DFT results

Within r²SCAN+rVV10, tetragonal Na₂SnF₆ (space group P4₂/mnm) (remark: without LO-TO splitting) is found to have a highest zone-center phonon frequency of 605 cm-1. triclinic CdAlCl₄ (space group P1̄) was studied in r²SCAN+rVV10, where its static dielectric constant equals 5.5. Hf2ZrSnN (space group Cmcm) was studied in PBEsol, quasi-harmonic to first order, where its mean linear thermal expansion from 300 to 1000 K by PBEsol equals 8.6 10⁻⁶/K, its mean linear thermal expansion at 300 K by PBEsol equals 8.0 10⁻⁶/K and its mean Grüneisen parameter at 300 K by PBEsol equals 1.65. Within r2SCAN, trigonal Li₂AgB (space group P3m1) is found to have a volume of 14.0 Å³/atom. Within r2SCAN, Li2AuSb (space group F-43m) is found to have a width of the hyperbolic range of photon energy of 0.00 eV, a chroma C* of 0.00, a lightness L* of 70, a redness a* of 0.00, a yellowness b* of 0.00 and a least plasma energy over polarisations of 1.58 eV. tetragonal Cs₂Pb₂ClF₅ (space group P4mm) was studied in HSE06, where its calculated least direct gap equals 4.36 eV. Within phonons alone in PBEsol, at 300 K, hexagonal V₂CAs (space group P6₃/mmc) is found to have a mean free path of electrons at 300 K of 4.4 nm. Within r2SCAN, tetragonal Lu₂O(CO₃)₂ (space group P4₂/m) is found to have a net magnetic moment of 0.00 μB/atom. tetragonal Ba₂ZnF₆ (space group I4/mmm) was studied in HSE06, where its volume equals 15.4 Å³/atom. rhombohedral Li₂MgIn₂ (space group R3̄m) was studied in r2SCAN, where its share of sunlight that a flat surface absorbs equals 29 %, its plasmonic quality −ε1/ε2 at 300 nm equals 2.49, its reflectance at 300 nm equals 80 %, its transmittance of daylight through a film 10 nm thick equals 15 %, its contrast of the reflectance between polarisations at 300 nm equals 1 points and its ratio of the second-greatest to the greatest of the three principal plasma energies equals 0.82. Within r2SCAN, Co2Pd2Be3Al (space group P4/mmm) is found to have a net magnetic moment of 0.00 μB/atom. Within PBEsol, trigonal Pd₂CdIn₂ (space group P3̄m1) is found to have a calculated band gap of 0.00 eV. Within r2SCAN, trigonal K₂Hf(AsO₄)₂ (space group P3̄) is found to have a net magnetic moment of 0.00 μB/atom. Within rev-vdW-DF2, trigonal Na₂PdBr₆ (space group P3̄1m) is found to have a formation energy of -0.83 eV/atom. Within HSE06, orthorhombic BaCaGe (space group Pnma) is found to have a calculated least direct gap of 0.66 eV. Within r2SCAN, orthorhombic Li₅TiN₃ (space group Imm2) is found to have a formation energy of -0.99 eV/atom.